## ordered In0.5Al0.5P [P-4m2, tetragonal], Cu(i) defect
HSE results
shortest Cu–P separation, defect charge +1: 2.41 Å

## TiSi [Pnma, orthorhombic], Ru diffusion via vacancies, on the Ti site, paired with a V_Ti, axes b < c < a, rich limits from the pure elements or spontaneous vacancy formation, competing phases ignored
PBEsol on r²SCAN geometries results
remark: the same calculation in r2SCAN missed its lab check; diffusion in real samples may be far faster
activation energy of diffusion with equilibrium vacancies, Ti-rich: 6.26 eV
activation energy of diffusion with equilibrium vacancies, Si-rich: 4.56 eV

## amorphous In2O3, O atom (bonded to 4 In at 2.12 to 2.38 Å), defect-free, quenched sample 5
LAK on r²SCAN geometries results
remark: such values missed their lab check; a learned potential made the glass
C_Q (e²qQ/h) of ¹⁷O: -1.88 MHz

## zinc-blende InP [F-43m, cubic], Ti(In) defect, charge +1, atom: P with 1 Ti at 2.40 Å and 3 In at 2.61 Å, 2.4 Å from the defect
r²SCAN ΔSCF results
remark: such values missed their lab check, which had only other elements; one k-point can split like atoms by about 0.3 eV
change in phosphorus 2p binding energy from its perfect-crystal value: 0.23 eV
initial-state P 2p binding-energy shift with respect to the pristine crystal: 0.21 eV
ΔE_B(P 2p) due to final-state effects (vs. the pristine host): 0.02 eV

## monoclinic HfO2 [P21/c], Y on Hf's site next to interstitial Cu, charge +1, spin 1/2, about C1 symmetry, nucleus: Hf with 7 O at 2.05 to 2.23 Å and 1 Cu at 2.55 Å, 2.55 Å from the atom with the most spin
HSE results
site spin magnetisation (Voronoi-cell integration): -0.006 electrons
N_d↑ − N_d↓ in the atom's PAW sphere: -0.005 electrons

## HI adsorbed on Si-terminated NiSi2(111) precovered with 15.6 Si per nm², 1.15 nm² cell
RPBE//rev-vdW-DF2 results
remark: the same calculation in rev-vdW-DF2 missed its lab check on clean surfaces; an adsorbed state may be short-lived
energy of adsorption (negative = exothermic): 0.10 eV
shift in adsorption energy vs. the clean surface (positive if weaker): 0.03 eV

## adsorbed RuO3 on Al/Ru-terminated RuAl(110)
rev-vdW-DF2 results
remark: this method missed its lab check; some starts fell apart, so it may be short-lived
energy of adsorption (negative = exothermic): -5.36 eV
formation energy relative to Ru(s), H2O(g) and H2(g): 0.69 eV

## an O vacancy with added 2 H near the interface of HfO2 on GaN(0001), 0.8 Å into the amorphous HfO2 from interface 1, the Ga face, (0001), of GaN against HfO2
TASK results
remark: one site in one model; the passivant doesn't stay bonded at the defect; includes a wider rearrangement of the stack; the same calculation in HSE06 missed its lab check
+4/+2 trap level above the GaN valence band edge: 0.66 eV

## F/SiO2(101) (α-cristobalite, F coverage 4.9 nm⁻²), one impact of a neutral 25 eV Ar atom, incident along the surface normal, aim point 0.1 Å from the topmost Si, trajectory 0.72 Å from F (1.3 Å above the top) and 0.10 Å from Si (0.1 Å below the top), T = 0 K, depth measured down from the topmost host atom (negative above)
r²SCAN molecular dynamics results
remark: one trajectory, not a mean
depth of the projectile at t = 68.2 fs: -1.31 Å
depth of the projectile at t = 111.5 fs: -1.79 Å
depth of the projectile at t = 155.4 fs: -2.36 Å
depth of the projectile at t = 176.4 fs: -2.68 Å
depth of the projectile at t = 219.1 fs: -3.36 Å

## gaseous LaCl3(NMe3), name: trichloro(trimethylamine)lanthanum
binary-encounter-Bethe (BEB) theory on Hartree-Fock orbitals with an ωB97M-V threshold results
remark: not checked against measurements
maximum total electron-impact ionization cross section: 23.9 Å²
energy of the electron-impact ionisation cross-section maximum: 74 eV

## 3C-GaP, Ge(P) defect, charge 0, spin 1/2, about C1 symmetry, nucleus: P with 4 Ga at 2.36 to 2.38 Å, 3.89 Å from the atom with the most spin
PBEsol on HSE06 geometries results
remark: sensitive to the k-mesh
site spin magnetisation (Voronoi-cell integration): 0.045 electrons

## gaseous BCl2Br, name: bromodichloroborane
binary-encounter-Bethe (BEB) theory on G0W0 levels//ωB97X-D3(BJ) results
remark: not checked against measurements
total ionization cross section at an incident electron energy of 12 eV: 0.155 Å²
total ionization cross section at an incident electron energy of 15 eV: 1.66 Å²
total ionization cross section at an incident electron energy of 20 eV: 4.76 Å²
total ionization cross section at an incident electron energy of 30 eV: 8.83 Å²
total ionization cross section at an incident electron energy of 50 eV: 11.9 Å²
total ionization cross section at an incident electron energy of 70 eV: 12.3 Å²

## Ni [Fm-3m], in shear on (111) along [-1-12], other stresses relaxed
GGA-PBEsol results
τ_true at shear strain γ = 1.4%: 1.22 GPa
τ_true at shear strain γ = 3.5%: 3.20 GPa
τ_true at shear strain γ = 7%: 6.70 GPa
τ_true at shear strain γ = 10.5%: 10.1 GPa
τ_true at shear strain γ = 14%: 13.2 GPa

## amorphous Ga-Zn oxide (Ga:Zn = 1:2), O atom (bonded to 2 Ga and 1 Zn; 3.29 Å from the defect) at interstitial H (charge -1; as H on metal; nearest metals Zn at 1.6 Å, Zn at 2.0 Å, Zn at 2.7 Å, Zn at 2.9 Å and Zn at 3.0 Å)
LAK on r²SCAN geometries results
remark: such values missed their lab check; a learned potential made the glass; usually not the lowest form at this charge; includes a lasting rearrangement of the glass
C_Q (e²qQ/h) of ¹⁷O: 3.64 MHz

## 4H-SiC, Si(C)-Si(C) pair, lowest-energy configuration for each charge state
r²SCAN results
remark: its two charges lie on unlike sites or axes; not checked against measurements
trap level E_t − E_v (0/+): 0.88 eV
pressure coefficient of ε(+1/0) − E_V: 11 meV/GPa
pressure dependence of the (+1/0) level depth below E_C, d(E_C − E_T)/dP: -9 meV/GPa

## β-phase Si3N4 (0001) surface with areal densities of 6.0 NH2/nm² and 6.0 NH/nm², band of the less bonded N-H stretch of hydrogen-bonded NH2 bonded to Hf and Si (one mode per cell) at the reacting site before the step N-HfCl3* + NH3 → N-HfCl2(NH2)* + HCl (earlier: HfCl4 binds at N-H and loses Cl as HCl), cell covering 1.5 square nanometres
r²SCAN+rVV10 results
mean internuclear distance r of the bonds taking part in the stretch: 1.017 Å
longitudinal Cartesian force constant between the bonded atoms: 39.4 eV/Å²
d_HB(H···Cl): 2.51 Å